Relaxed structures from a DFT study of an O vacancy near the interface of Si2N2O on Si(001)

They can include metastable forms and reference structures, such as a clean host or a free molecule. Learned potentials proposed many of the starting structures, and made any amorphous part.

A periodic cell (H16N100O49Si322, charge +2), relaxed in HSE06:
487
Lattice="11.5491 11.5491 0 -11.5491 11.5491 0 -0.0578 0.2343 28.0609" pbc="T T T"
O 7.324 7.475 0.049
N -0.198 0.221 0.143
O -4.211 7.506 0.108
N -0.203 11.771 0.181
N -8.01 14.823 0.338
N 3.525 14.85 0.379
Si -2.023 3.916 0.705
Si -4.995 11.501 0.689
Si 6.564 11.486 0.663
Si 5.882 7.619 0.845
Si -2.028 15.474 0.757
Si -5.676 7.638 0.871
Si 1.374 7.713 0.865
Si -10.142 11.846 0.873
Si 1.403 11.85 0.909
Si -6.429 15.234 0.931
Si 5.118 15.227 0.949
Si 1.352 19.28 0.93
Si -1.064 7.797 1.002
Si -1.824 11.648 1.003
Si 9.725 11.645 0.964
Si -1.079 19.344 1.021
Si 2.118 3.98 1.124
Si 2.104 15.542 1.161
Si -9.65 9.781 2.042
Si 1.907 9.763 2.023
Si -1.92 5.862 2.088
Si 5.971 9.637 2.082
Si -5.589 9.65 2.103
Si 5.835 13.343 2.126
Si -5.715 13.358 2.126
Si -1.925 17.417 2.122
Si -1.995 2.059 2.233
Si 5.59 5.706 2.192
Si 5.588 17.256 2.195
Si 1.934 5.948 2.346
Si -1.781 9.668 2.262
Si -2.001 13.61 2.27
Si -1.785 21.229 2.253
Si 1.696 2.052 2.396
Si 1.692 13.607 2.427
Si 1.924 17.503 2.386
Si 3.906 9.746 3.368
Si -7.65 9.754 3.384
Si -3.903 5.809 3.452
Si -7.729 13.458 3.49
Si 3.824 13.452 3.498
Si -3.911 17.353 3.468
Si -0.062 5.759 3.591
Si -3.76 9.615 3.572
Si 7.789 9.616 3.565
Si 0.108 9.728 3.614
Si -3.906 13.534 3.608
Si 7.653 13.538 3.59
Si -0.07 17.313 3.622
Si 0.097 21.29 3.62
Si -0.168 2.033 3.73
Si 3.828 5.923 3.69
Si 3.832 17.47 3.703
Si -0.17 13.582 3.758
Si -3.871 3.933 4.903
Si -3.867 7.7 4.917
Si -0.01 7.75 4.914
Si -7.683 7.893 4.923
Si 3.867 7.892 4.913
Si -7.718 11.587 4.894
Si -3.848 11.573 4.921
Si 3.833 11.579 4.888
Si 7.707 11.579 4.91
Si -7.715 15.424 4.871
Si 3.84 15.42 4.878
Si -3.883 15.477 4.919
Si -3.866 19.253 4.916
Si -0.013 19.311 4.925
Si -0.03 0.071 5.012
Si -0.063 3.934 5.046
Si -0.028 11.608 5.014
Si -0.07 15.486 5.066
Si -1.998 3.929 6.339
Si 1.931 3.888 6.276
Si -1.942 7.742 6.295
Si -5.782 7.798 6.307
Si 1.925 7.78 6.271
Si 5.768 7.799 6.3
Si -9.623 11.619 6.303
Si -5.793 11.6 6.268
Si -1.965 11.585 6.338
Si 1.93 11.613 6.3
Si 5.762 11.607 6.257
Si 9.585 11.593 6.335
Si 1.932 15.441 6.278
Si -5.816 15.472 6.267
Si 5.749 15.481 6.259
Si -1.945 19.296 6.3
Si 1.924 19.335 6.279
Si -2.007 15.476 6.35
Si 1.936 5.824 7.613
Si 5.73 5.839 7.641
Si -5.81 13.541 7.634
Si 5.761 13.554 7.619
Si 1.936 17.376 7.616
Si 5.731 17.388 7.648
Si -1.962 5.836 7.691
Si -5.793 9.715 7.68
Si -1.974 9.666 7.687
Si 1.895 9.692 7.658
Si 5.762 9.72 7.665
Si 9.578 9.674 7.686
Si -9.631 13.542 7.662
Si -1.972 13.533 7.675
Si 1.916 13.543 7.653
Si 9.583 13.54 7.674
Si -1.966 17.387 7.694
Si 1.895 21.246 7.665
Si -0.019 2.003 9.009
Si -3.9 5.831 9.031
Si 0.008 5.801 8.986
Si 3.817 5.817 9.016
Si -7.731 9.711 9.037
Si -0.024 9.685 9.023
Si 3.826 9.712 9.016
Si -7.728 13.549 9.031
Si -3.902 13.547 9.018
Si -0.023 13.543 9.004
Si 3.836 13.582 8.993
Si 7.659 13.552 9.025
Si 0.006 17.347 8.984
Si -3.904 17.383 9.029
Si 3.812 17.374 9.023
Si -0.024 21.239 9.028
Si -3.892 9.709 9.063
Si 7.66 9.723 9.054
Si -0.001 7.721 10.328
Si 3.813 7.755 10.334
Si 3.823 11.68 10.349
Si -0.002 19.267 10.327
Si -0.025 0.092 10.374
Si -0.008 3.905 10.408
Si -3.904 7.754 10.374
Si 7.642 7.769 10.357
Si -7.757 11.645 10.419
Si -0.025 11.634 10.37
Si -3.907 11.66 10.41
Si 7.66 11.662 10.421
Si -3.899 15.45 10.411
Si -0.013 15.447 10.401
Si -7.744 15.455 10.422
Si 3.801 15.464 10.423
Si 7.66 15.453 10.42
Si 3.809 19.306 10.354
Si -1.941 19.278 11.64
Si -5.837 7.729 11.716
Si -1.933 7.716 11.655
Si 5.716 7.743 11.698
Si 1.906 7.759 11.703
Si -1.953 11.647 11.723
Si 1.913 11.695 11.72
Si 9.62 11.665 11.743
Si 1.892 19.302 11.719
Si -1.939 3.901 11.775
Si 1.891 3.907 11.827
Si -9.696 11.664 11.799
Si -5.838 11.674 11.783
Si 5.706 11.701 11.754
Si -5.825 15.438 11.79
Si -1.949 15.439 11.758
Si 1.877 15.447 11.829
Si 5.722 15.45 11.786
Si -1.947 9.653 12.948
Si -5.881 9.677 12.997
Si 1.896 9.735 12.973
Si 5.639 9.706 12.958
Si -1.931 21.204 12.956
Si -1.961 5.853 13.095
Si 1.912 5.882 13.134
Si -5.82 17.384 13.101
Si -1.992 17.408 13.058
Si 1.902 17.423 13.141
Si 5.74 17.374 13.125
Si 1.806 21.223 13.068
Si -1.891 1.994 13.193
Si -1.904 13.529 13.166
Si 1.894 13.527 13.249
Si 5.708 13.581 13.238
Si -9.669 13.551 13.269
Si -5.847 13.569 13.253
Si 7.627 9.64 14.127
Si -3.905 9.548 14.21
Si -0.027 9.829 14.275
Si -0.044 5.968 14.447
Si -7.808 9.694 14.353
Si 3.763 9.677 14.369
Si -0.096 17.511 14.415
Si -3.879 5.8 14.482
Si 3.853 5.845 14.511
Si -3.827 13.494 14.511
Si 7.714 13.544 14.51
Si -3.89 17.352 14.459
Si 3.84 17.351 14.52
Si -0.127 21.279 14.46
Si -0.023 2.064 14.704
Si -0.033 13.536 14.657
Si 3.791 13.524 14.698
Si -7.771 13.551 14.71
Si 7.378 7.847 15.595
Si -3.898 11.38 15.586
Si 7.634 11.428 15.564
Si -0.039 8.012 15.664
Si 3.747 19.354 15.731
Si -3.97 7.77 15.75
Si 3.798 7.807 15.797
Si 0.069 15.667 15.803
Si -3.723 3.923 15.917
Si 0.047 4.171 15.943
Si 3.797 11.437 15.909
Si -7.759 11.451 15.903
Si -0.127 11.489 15.95
Si -3.8 15.454 15.889
Si -0.204 19.375 15.913
Si -0.078 23.088 15.981
Si 3.802 4.043 16.051
Si 3.822 15.535 16.075
Si -2.008 8.26 16.913
Si -5.715 10.725 16.887
Si 5.849 10.686 16.893
Si -2.401 19.946 16.974
Si 1.828 7.885 17.079
Si -5.924 8.192 17.084
Si 9.38 11.328 17.107
Si 1.833 19.392 17.117
Si 5.649 8.159 17.221
Si 1.821 11.111 17.248
Si -2.208 11.158 17.177
Si 5.902 15.231 17.226
Si -5.715 15.274 17.246
Si -1.782 15.882 17.198
Si -1.806 4.462 17.345
Si -9.68 11.12 17.302
Si 1.832 16.146 17.325
Si 1.882 4.645 17.404
N 1.638 6.33 17.995
N 1.875 9.471 17.975
N 9.087 9.813 18.031
O -2.34 12.613 17.995
O 9.265 12.724 17.969
N 1.704 17.803 18.045
N 1.92 20.981 18.006
N -2.465 9.627 18.056
N -5.592 13.821 18.333
N 6.093 13.76 18.258
H -3.796 18.453 18.31
H -1.498 3.441 18.364
H -1.505 15.035 18.377
Si -1.5 17.969 18.444
Si -1.762 6.628 18.468
O -6.253 7.278 18.452
O 1.456 15.038 18.489
N -2.945 18.986 18.51
O 1.856 3.461 18.575
N 1.935 12.213 18.593
N 6.276 16.254 18.628
N -5.274 16.353 18.602
Si -5.458 12.085 18.722
Si 6.175 12.066 18.709
N -9.498 12.21 18.666
N -3.279 7.177 19.098
Si 5.552 6.225 19.323
Si 8.359 9.044 19.447
Si 1.712 13.742 19.422
Si 5.481 17.532 19.441
Si -3.231 8.865 19.485
N -6.703 11.087 19.542
Si -2.787 13.062 19.478
Si 8.853 13.09 19.484
Si 6.622 14.83 19.51
Si -5.019 14.928 19.539
Si 1.885 2.187 19.57
N -0.516 7.1 19.638
N 4.877 11.243 19.59
N -0.473 18.545 19.639
N 4.025 5.922 19.74
Si 1.14 6.626 19.659
Si 1.62 9.524 19.683
Si 3.324 11.905 19.697
Si 1.2 18.03 19.707
Si 1.668 20.924 19.702
Si -8.236 11.717 19.784
N 7.537 12.046 19.846
H -3.633 6.693 19.916
O 6.854 9.426 19.893
N -4.124 12.068 19.874
N 3.359 13.611 19.949
O -4.714 9.376 19.962
O 0.045 9.743 20.033
N -3.403 14.617 19.97
N 8.218 14.615 19.986
N 4.093 16.679 20.028
O 0.081 21.132 20.013
N 2.037 8.005 20.344
O -1.513 12.757 20.433
O 10.148 12.805 20.415
N -8.178 13.285 20.413
N 2.119 19.391 20.353
N 2.531 10.666 20.603
N 1.42 5.355 20.689
Si -0.685 8.451 20.717
Si -6.044 9.959 20.727
Si 5.519 10.045 20.732
N -9.024 10.492 20.679
Si 4.112 14.95 20.666
O -5.056 18.206 20.655
Si -0.692 19.906 20.732
O -5.289 6.47 20.84
O 5.698 14.658 20.844
N 1.34 16.814 20.826
N 0.827 2.576 20.94
N -2.31 8.829 20.948
N 0.782 14.011 20.936
O -5.901 14.833 20.901
N -2.327 20.277 20.883
Si 3.136 5.53 21.033
Si 3.002 16.982 21.296
N 4.754 8.612 21.374
Si -7.337 14.314 21.432
N -6.83 8.57 21.463
Si -0.692 2.156 21.575
Si -4.102 11.9 21.582
Si 7.518 11.897 21.564
Si -0.744 13.611 21.582
Si -3.137 3.285 21.7
Si 1.393 4.016 21.724
N 3.136 3.971 21.732
Si -3.162 14.829 21.686
O -1.531 3.554 21.785
Si 3.089 8.131 21.752
O -1.548 15.036 21.777
Si 1.349 15.387 21.823
Si 3.074 19.647 21.837
N -5.602 11.163 21.937
N 3.065 15.385 21.904
Si 5.963 7.473 22
N 6.05 11.158 21.97
Si -5.643 7.431 22.13
H -3.899 4.426 22.182
O -0.038 8.225 22.191
H -3.879 16.001 22.162
O -0.055 19.67 22.186
Si -9.206 10.698 22.345
Si 2.44 10.783 22.282
N 8.757 10.976 22.281
N 3.075 6.573 22.426
N -2.921 10.987 22.366
Si -2.875 9.299 22.485
Si 8.694 9.295 22.456
N -3.583 13.331 22.495
N 8.048 13.314 22.468
N 3.06 18.102 22.545
N 7.181 8.504 22.702
O 3.632 11.733 22.727
N -4.382 8.464 22.757
O 1.089 11.437 22.831
O -10.519 11.463 22.807
N 2.625 9.254 22.967
O -8.024 11.581 22.957
N -6.674 13.654 23.039
N 2.498 20.725 23.018
N -0.81 1.478 23.185
Si -6.483 11.832 23.18
Si 5.152 11.887 23.216
N -0.83 12.947 23.195
H -5.754 14.092 23.165
N 0.81 4.336 23.337
N 5.424 6.365 23.346
Si -2.455 12.279 23.413
Si 9.156 12.272 23.373
N 5.164 13.595 23.397
N 0.786 15.764 23.443
N -6.168 6.377 23.489
H 6.032 14.107 23.452
H 6.772 8.857 23.566
Si -0.456 8.102 23.744
H -4.708 8.695 23.695
O -3.581 17.611 23.829
Si -0.467 19.585 23.765
Si 0.776 1.136 23.858
Si 3.795 5.999 23.876
O -3.61 6.066 23.893
N -1.817 9.165 23.916
Si 0.802 12.632 23.883
N -9.437 13.779 23.908
N -1.807 20.67 23.883
N -1.043 6.539 23.966
N 2.179 13.682 23.974
Si 3.776 17.515 24.025
N -1.021 18.015 23.957
Si -0.268 5.107 24.317
Si 3.851 14.148 24.311
Si -7.825 14.181 24.305
N 3.483 4.345 24.397
Si -0.243 16.614 24.424
N 3.477 15.863 24.473
Si -5.026 5.967 24.642
Si 2.208 9.338 24.621
Si -5.013 17.552 24.552
Si 1.828 3.851 24.702
H -5.015 11.076 24.714
N -5.922 11.535 24.724
Si 1.87 15.238 24.723
Si 2.132 20.867 24.685
N 0.888 8.19 24.824
N 5.436 11.355 24.805
Si -2.353 17.47 24.828
Si -2.35 5.96 24.853
H -9.908 10.646 24.891
H 1.753 10.666 24.909
N -3.046 11.592 24.938
N 8.551 11.58 24.871
N 0.833 19.714 24.886
N -1.671 4.372 24.996
N -1.685 15.889 25.038
H 5.226 10.415 25.109
O -4.98 16.08 25.245
N 3.255 6.815 25.316
Si 9.225 10.046 25.253
Si -2.34 10.053 25.296
O 6.545 16.023 25.258
O 0.55 12.242 25.436
O -10.977 12.281 25.415
N 3.21 18.365 25.414
N 0.838 5.382 25.699
O 6.427 7.184 25.677
Si 1.565 6.932 25.785
O -5.116 7.122 25.789
O -8.194 9.334 25.799
O 3.431 9.307 25.757
N 0.742 16.991 25.836
N -7.42 13.569 25.878
Si 1.515 18.487 25.888
N 4.13 13.608 25.972
O -3.478 9.199 26.096
O 8.107 9.204 26.087
Si 5.436 12.523 26.06
Si -6.063 12.575 26.074
N 6.882 13.503 26.131
N -4.646 13.569 26.174
O -2.669 18.228 26.224
O -1.114 22.048 26.246
N 1.672 3.186 26.33
O -2.641 6.696 26.268
O -1.147 10.505 26.301
N 9.813 13.298 26.309
Si -1.771 3.444 26.424
Si 8.278 12.534 26.353
Si -3.264 12.572 26.418
N -1.729 13.304 26.351
N 1.638 14.73 26.375
Si 10.995 12.033 26.52
Si -1.772 14.999 26.483
Si -3.859 7.721 26.618
Si 3.553 7.926 26.618
Si -0.556 12.031 26.561
Si -4.639 15.238 26.618
Si 6.893 15.162 26.613
Si -3.868 19.275 26.559
Si 3.518 19.516 26.675
Si -8.586 13.931 27.128
Si 0.844 4.373 27.238
Si 2.961 13.945 27.17
N 1.991 7.57 27.341
Si 0.827 15.929 27.282
N -3.151 3.883 27.354
O -6.058 11.7 27.441
N -3.154 15.463 27.401
N 1.967 19.166 27.413
O 5.474 11.663 27.45
O -5.755 15.806 27.592
O 5.817 15.752 27.618
N -0.738 4.033 27.652
O -6.859 8.035 27.747
O 4.693 7.988 27.722
H -1.544 8.181 27.659
N -0.744 15.557 27.721
H -1.54 19.69 27.667
O -9.102 12.511 27.77
O 2.436 12.524 27.814
N 8.166 11.839 27.986
N -3.393 11.858 28.029

A periodic cell (H16N100O49Si322, charge +1, net moment 1 μB), relaxed in HSE06:
487
Lattice="11.5491 11.5491 0 -11.5491 11.5491 0 -0.0578 0.2343 28.0609" pbc="T T T"
N -0.203 0.223 0.148
O -4.221 7.502 0.101
O 7.318 7.479 0.059
N -0.208 11.772 0.177
N -8.017 14.823 0.338
N 3.517 14.852 0.376
Si -2.031 3.92 0.71
Si -5 11.5 0.685
Si 6.554 11.492 0.667
Si 5.871 7.622 0.846
Si -2.031 15.476 0.754
Si -5.684 7.635 0.865
Si 1.366 7.715 0.869
Si -10.147 11.847 0.875
Si 1.398 11.854 0.903
Si -6.436 15.234 0.933
Si 5.109 15.23 0.948
Si 1.352 19.281 0.923
Si -1.071 7.797 1.003
Si 9.719 11.648 0.968
Si -1.828 11.65 1
Si -1.08 19.346 1.019
Si 2.112 3.981 1.124
Si 2.096 15.546 1.155
Si -9.652 9.781 2.04
Si 1.903 9.766 2.021
Si -1.924 5.863 2.091
Si -5.592 9.648 2.098
Si 5.964 9.639 2.083
Si 5.829 13.347 2.127
Si -5.718 13.357 2.124
Si -1.925 17.418 2.12
Si -1.999 2.061 2.236
Si 5.585 5.707 2.192
Si 5.583 17.257 2.195
Si 1.931 5.949 2.348
Si -1.783 9.67 2.259
Si -2.002 13.612 2.267
Si -1.787 21.229 2.253
Si 1.693 2.053 2.397
Si 1.688 13.61 2.422
Si 1.922 17.505 2.383
Si 3.902 9.747 3.369
Si -7.652 9.753 3.382
Si -3.906 5.809 3.452
Si -7.731 13.458 3.49
Si 3.819 13.454 3.497
Si -3.912 17.357 3.464
Si -0.064 5.76 3.593
Si -3.763 9.614 3.568
Si 7.785 9.615 3.563
Si 0.106 9.729 3.613
Si -3.907 13.535 3.604
Si 7.649 13.538 3.59
Si -0.07 17.313 3.621
Si 0.095 21.289 3.619
Si -0.17 2.033 3.732
Si 3.825 5.924 3.691
Si 3.829 17.471 3.703
Si -0.172 13.581 3.756
Si -3.87 3.933 4.902
Si -3.865 7.701 4.915
Si -0.008 7.751 4.915
Si -7.682 7.893 4.922
Si 3.866 7.893 4.914
Si -7.717 11.587 4.892
Si -3.846 11.574 4.917
Si 3.832 11.58 4.889
Si 7.706 11.578 4.908
Si -7.713 15.425 4.87
Si 3.84 15.421 4.877
Si -3.877 15.481 4.913
Si -3.866 19.254 4.916
Si -0.012 19.31 4.925
Si -0.029 0.071 5.011
Si -0.062 3.935 5.047
Si -0.026 11.608 5.014
Si -0.065 15.484 5.066
Si -1.998 3.93 6.338
Si 1.934 3.89 6.275
Si -1.94 7.742 6.295
Si -5.778 7.797 6.305
Si 1.926 7.78 6.275
Si 5.768 7.8 6.301
Si -9.621 11.618 6.301
Si -5.788 11.602 6.263
Si -1.963 11.585 6.336
Si 1.931 11.612 6.302
Si 5.763 11.606 6.256
Si 9.585 11.592 6.334
Si 1.936 15.436 6.281
Si -5.808 15.479 6.259
Si -2.003 15.476 6.348
Si 5.751 15.479 6.256
Si -1.944 19.295 6.3
Si 1.926 19.333 6.279
Si 1.941 5.823 7.616
Si 5.735 5.84 7.641
Si -5.794 13.55 7.62
Si 5.765 13.552 7.617
Si 1.942 17.372 7.617
Si 5.739 17.386 7.644
Si -1.958 5.835 7.691
Si -9.649 9.696 7.662
Si -5.785 9.716 7.673
Si -1.969 9.667 7.687
Si 1.9 9.692 7.662
Si 5.764 9.721 7.667
Si 9.58 9.674 7.686
Si -9.626 13.543 7.658
Si -1.964 13.533 7.673
Si 1.926 13.538 7.66
Si 9.585 13.539 7.671
Si -1.961 17.386 7.693
Si -0.016 2.002 9.004
Si -3.894 5.828 9.032
Si 0.012 5.798 8.987
Si 3.823 5.819 9.019
Si -7.721 9.712 9.028
Si -0.02 9.685 9.025
Si 3.831 9.711 9.024
Si -3.894 13.55 9.016
Si -0.016 13.541 9.005
Si -7.709 13.564 9.009
Si 3.85 13.569 9.001
Si 7.661 13.55 9.022
Si 0.011 17.345 8.984
Si -3.899 17.383 9.03
Si 3.823 17.365 9.019
Si -0.02 21.238 9.025
Si -3.886 9.71 9.061
Si 7.663 9.722 9.055
Si 0.006 7.719 10.328
Si 3.823 7.755 10.342
Si 0.004 19.266 10.324
Si 3.824 19.301 10.34
Si -0.018 0.093 10.368
Si -0.004 3.901 10.409
Si -3.896 7.753 10.372
Si 7.648 7.767 10.36
Si -0.016 11.634 10.374
Si -7.726 11.664 10.385
Si -3.895 11.662 10.407
Si 3.839 11.67 10.371
Si 7.663 11.663 10.419
Si -0.006 15.445 10.402
Si 7.666 15.449 10.421
Si -7.736 15.455 10.421
Si -3.891 15.45 10.412
Si 3.815 15.454 10.423
Si -1.933 19.278 11.64
Si -5.829 7.723 11.712
Si -1.926 7.714 11.654
Si 5.727 7.735 11.709
Si 1.912 7.76 11.705
Si -9.656 11.699 11.748
Si -1.944 11.652 11.725
Si 1.919 11.697 11.731
Si 9.621 11.661 11.737
Si 1.911 19.303 11.7
Si -1.934 3.893 11.778
Si 1.896 3.907 11.827
Si -5.826 11.675 11.776
Si 5.727 11.675 11.78
Si -5.819 15.436 11.792
Si -1.942 15.443 11.761
Si 1.891 15.444 11.823
Si 5.734 15.434 11.794
Si -1.931 9.654 12.945
Si -5.861 9.674 12.989
Si 1.913 9.734 12.98
Si 5.689 9.678 13.001
Si -1.914 21.207 12.951
Si 1.878 21.268 12.986
Si -1.954 5.849 13.093
Si 1.919 5.881 13.133
Si -5.806 17.375 13.11
Si -1.984 17.409 13.062
Si 1.917 17.421 13.124
Si 5.748 17.366 13.121
Si -1.888 1.983 13.196
Si -1.903 13.533 13.171
Si -9.666 13.549 13.266
Si 1.893 13.533 13.26
Si -5.839 13.564 13.251
Si 5.72 13.563 13.253
Si -3.888 9.54 14.202
Si 7.679 9.57 14.193
Si -7.786 9.695 14.34
Si -0.014 9.835 14.277
Si -0.029 21.356 14.339
Si -0.038 5.969 14.445
Si 3.782 9.666 14.376
Si -0.072 17.534 14.396
Si -3.872 5.785 14.478
Si 3.857 5.841 14.511
Si -3.827 13.494 14.519
Si 7.727 13.503 14.53
Si -3.883 17.336 14.471
Si 3.848 17.349 14.513
Si -0.023 2.054 14.71
Si -7.768 13.547 14.704
Si 3.794 13.519 14.706
Si -0.039 13.569 14.672
Si -3.894 11.372 15.578
Si 7.655 11.382 15.596
Si -3.956 7.76 15.741
Si 7.506 7.78 15.705
Si -0.029 8.014 15.663
Si 3.767 19.354 15.724
Si -0.072 19.502 15.739
Si 3.816 7.798 15.807
Si 0.018 15.711 15.824
Si -3.728 3.903 15.912
Si 0.043 4.168 15.938
Si -7.755 11.448 15.897
Si 3.804 11.427 15.916
Si -0.127 11.501 15.947
Si -3.789 15.441 15.908
Si 3.795 4.038 16.048
Si -0.082 23.066 15.968
Si 3.807 15.54 16.075
Si -2 8.249 16.91
Si -5.71 10.718 16.879
Si 5.853 10.654 16.904
Si -2.131 19.828 16.936
Si 1.835 7.882 17.08
Si -5.907 8.187 17.07
Si 9.387 11.198 17.147
Si 1.848 19.404 17.095
Si 5.676 8.126 17.225
Si -2.21 11.149 17.173
Si 1.819 11.111 17.247
Si 5.891 15.221 17.221
Si -5.726 15.269 17.241
Si -1.814 4.445 17.339
Si -9.684 11.117 17.291
Si -1.819 15.922 17.259
Si 1.801 16.166 17.316
Si 1.874 4.641 17.403
N 1.621 6.327 17.993
N 1.869 9.471 17.977
N 9.119 9.665 18.047
O -2.354 12.597 17.995
O 9.295 12.614 17.999
N 1.676 17.825 18.026
N 1.918 20.987 18.001
N -2.465 9.616 18.05
N 6.082 13.746 18.249
H -1.506 3.399 18.335
N -5.606 13.812 18.329
H -1.512 14.952 18.331
O -6.242 7.268 18.434
H -3.962 18.402 18.414
Si -1.768 6.615 18.466
O 1.456 15.043 18.479
Si -1.664 18.036 18.472
O 1.839 3.46 18.577
N 1.924 12.214 18.591
N 6.277 16.241 18.622
N -5.323 16.342 18.607
Si -5.463 12.081 18.713
Si 6.161 12.051 18.71
N -9.505 12.209 18.658
N -3.157 18.82 18.864
N -3.285 7.171 19.09
Si 5.505 6.218 19.332
Si 1.703 13.749 19.413
Si 5.48 17.524 19.426
Si -3.239 8.859 19.477
Si 8.31 8.931 19.463
N -6.711 11.086 19.53
Si 8.85 13.047 19.485
Si -2.801 13.065 19.472
Si 6.62 14.812 19.5
Si -5.044 14.924 19.536
Si 1.871 2.18 19.566
N -0.528 7.094 19.639
N 4.857 11.239 19.593
N -0.522 18.558 19.644
N 3.967 5.91 19.718
Si 1.129 6.622 19.658
Si 1.606 9.524 19.683
Si 3.309 11.907 19.698
Si 1.135 18.047 19.685
Si 1.652 20.925 19.696
Si -8.245 11.714 19.775
H -3.643 6.687 19.907
O 6.827 9.423 19.912
N 7.51 12.041 19.858
N -4.134 12.065 19.871
N 3.347 13.612 19.949
O -4.722 9.373 19.953
O 0.03 9.74 20.031
N -3.427 14.615 19.968
N 8.22 14.589 19.967
N 4.088 16.678 20.009
O 0.076 21.148 20.024
N 2.018 8.004 20.347
N 2.098 19.39 20.341
O -1.529 12.761 20.431
O 10.133 12.781 20.439
N -8.193 13.279 20.413
N 2.511 10.67 20.607
N 1.394 5.353 20.698
O 6.401 6.615 20.703
Si -0.697 8.447 20.714
Si -6.055 9.957 20.714
Si 5.503 10.041 20.737
N -9.028 10.49 20.675
Si 4.102 14.956 20.657
Si -0.712 19.916 20.73
O -5.297 6.467 20.829
O 5.69 14.656 20.835
N 1.323 16.82 20.796
N 0.812 2.567 20.941
N -2.323 8.825 20.944
N 0.767 14.018 20.928
O -5.92 14.826 20.903
N -2.333 20.309 20.913
Si 3.112 5.523 21.034
Si 2.982 16.994 21.261
N -6.843 8.568 21.447
N 4.726 8.62 21.394
Si -7.356 14.31 21.431
Si -0.704 2.146 21.582
Si -4.115 11.899 21.576
Si 7.493 11.898 21.573
Si -0.758 13.621 21.574
Si 1.372 4.01 21.723
N 3.115 3.965 21.736
Si -3.181 14.832 21.679
Si 8.404 14.828 21.68
O -1.54 3.547 21.781
Si 3.068 8.127 21.756
O -1.567 15.041 21.774
Si 1.332 15.404 21.802
Si 3.055 19.648 21.818
N -5.616 11.161 21.93
N 3.048 15.399 21.886
Si 5.93 7.476 22.024
N 6.024 11.16 21.976
H -3.905 4.433 22.139
Si -5.658 7.43 22.115
O -0.054 8.221 22.191
H -3.899 16 22.164
O -0.058 19.691 22.19
Si -9.217 10.698 22.339
Si 2.419 10.779 22.285
N 8.723 10.984 22.308
N 3.062 6.567 22.429
N -2.936 10.986 22.365
Si -2.89 9.297 22.48
Si 8.675 9.3 22.464
N -3.597 13.331 22.492
N 8.028 13.323 22.472
N 3.048 18.103 22.525
N -4.398 8.464 22.748
N 7.156 8.508 22.716
O 1.068 11.436 22.834
O -10.53 11.461 22.805
O 3.608 11.72 22.754
N 2.591 9.248 22.97
O -8.037 11.579 22.962
N -6.689 13.652 23.038
N 2.495 20.724 23.011
N -0.825 1.477 23.196
Si -6.495 11.829 23.175
Si 5.132 11.884 23.221
N -0.844 12.955 23.19
H -5.769 14.091 23.159
N 0.794 4.327 23.342
N 5.401 6.373 23.376
Si -2.467 12.283 23.405
Si 9.132 12.28 23.382
N 5.147 13.593 23.392
H 6.015 14.107 23.42
N 0.773 15.774 23.432
N -6.181 6.378 23.477
H 6.739 8.882 23.567
Si -0.472 8.098 23.743
H -4.736 8.706 23.678
O -3.599 17.617 23.84
Si -0.479 19.599 23.759
Si 0.761 1.128 23.861
Si 3.776 5.995 23.883
O -3.623 6.064 23.885
N -1.833 9.162 23.914
Si 0.787 12.64 23.875
N -9.45 13.771 23.914
N -1.825 20.676 23.895
N -1.056 6.534 23.963
N 2.166 13.687 23.967
Si 3.761 17.517 24.004
N -1.034 18.026 23.955
Si -0.281 5.103 24.32
Si -7.838 14.175 24.304
Si 3.838 14.152 24.304
N 3.466 4.339 24.401
Si -0.255 16.623 24.415
N 3.465 15.866 24.461
Si -5.041 5.973 24.632
Si 2.184 9.337 24.624
Si -5.028 17.556 24.567
Si 1.813 3.84 24.702
H -5.007 11.097 24.703
N -5.924 11.537 24.718
Si 1.858 15.243 24.708
Si 2.13 20.867 24.677
Si -2.365 5.957 24.847
N 0.867 8.186 24.83
N 5.428 11.361 24.812
Si -2.363 17.481 24.828
H -9.898 10.65 24.885
H 1.725 10.662 24.919
N -3.053 11.597 24.935
N 8.538 11.589 24.886
N 0.822 19.725 24.884
N -1.686 4.371 25
N -1.696 15.898 25.035
H 5.219 10.421 25.12
N 3.234 6.809 25.324
Si -2.349 10.056 25.292
Si 9.209 10.051 25.261
O 6.535 16.034 25.262
O -4.992 16.079 25.251
O -10.99 12.273 25.419
O 0.54 12.252 25.431
N 3.198 18.367 25.398
N 0.821 5.381 25.705
O 6.417 7.181 25.699
Si 1.546 6.93 25.791
O -5.128 7.135 25.774
O -8.197 9.333 25.795
O 3.412 9.304 25.757
N 0.728 17 25.831
N -7.429 13.566 25.878
Si 1.504 18.495 25.877
N 4.121 13.615 25.966
O -3.484 9.206 26.1
O 8.091 9.211 26.1
Si 5.427 12.532 26.061
Si -6.07 12.574 26.07
N 6.873 13.513 26.139
N -4.654 13.569 26.177
O -2.674 18.237 26.229
N 1.66 3.183 26.334
O -2.656 6.698 26.26
O -1.154 10.509 26.295
N 9.805 13.302 26.323
O -1.132 22.05 26.259
Si -1.781 3.448 26.43
Si 8.268 12.541 26.362
Si -3.27 12.574 26.416
N -1.738 13.309 26.351
N 1.631 14.74 26.366
Si 10.984 12.033 26.525
Si -1.78 15.005 26.478
Si -3.871 7.725 26.609
Si 3.538 7.925 26.619
Si -0.565 12.036 26.556
Si -4.646 15.238 26.621
Si 6.884 15.172 26.614
Si -3.875 19.28 26.568
Si 3.513 19.512 26.664
Si -8.594 13.93 27.127
Si 0.834 4.372 27.24
Si 2.951 13.952 27.162
N 1.976 7.571 27.345
Si 0.82 15.938 27.273
N -3.161 3.89 27.36
O -6.063 11.697 27.437
N -3.161 15.466 27.402
N 1.963 19.164 27.406
O 5.464 11.675 27.454
O -5.759 15.807 27.598
O 5.808 15.763 27.62
N -0.747 4.037 27.657
O -6.868 8.027 27.742
O 4.679 7.99 27.725
H -1.547 8.172 27.657
N -0.75 15.561 27.716
H -1.542 19.692 27.666
O -9.107 12.51 27.772
O 2.426 12.531 27.806
N 8.156 11.845 27.995
N -3.398 11.858 28.027
